{"compound": "Ba2BiTaO6", "space_group": "C2/m", "method": "TASK", "median optical excitation energy [eV]": 8.283}